{"compound": "Mo(110), with half a layer of O in threefold hollows (2×1)", "system": "Ru atom (bonded to 7 C) of intact adsorbed tricarbonyl(2,3-dimethylbutadiene)ruthenium, coverage 0.89 per nm²", "method": "RPBE ΔSCF on r²SCAN+rVV10 geometries", "remark": "not checked against measurements; at best metastable, as a reacted form is lower; less sure for a transition metal in a compound", "core-level Ru 3d5/2 binding-energy shift (relative to Ru bonded to 7 C in gaseous Ru(dmbd)(CO)3, after adding the adsorbate-free surface's work function) [eV]": -1.67}
{"compound": "amorphous In-Ga-Zn-O (In:Ga:Zn = 4:2:3)", "system": "In atom (bonded to 6 O; to 5 O without the defect; 3.93 Å from the defect) at interstitial H (charge -1; as H on metal; nearest metals In at 1.9 Å, Ga at 2.0 Å, Ga at 2.1 Å, Ga at 2.8 Å and Zn at 3.4 Å)", "method": "DFT (r2SCAN)", "remark": "not checked against measurements; a learned potential made the glass; usually not the lowest form at this charge; without the cell's charged background, about 0.2 eV higher per unit of positive charge; with the core hole its sign may differ", "initial-state ΔBE(In 1s) vs. the In mean in the defect-free film [eV]": 0.38, "change in the atom's initial-state In 1s binding energy on introducing the defect [eV]": 0.01}